DFT results

* tetragonal GdZnSbO (space group P4/nmm, #129): hybrid DFT (HSE06) calculated direct band gap 1.05 eV, calculated Eg^SOC 0.78 eV
* Sr3ZnNb2O9 (space group P-3m1): hybrid DFT (HSE06) calculated direct band gap 4.62 eV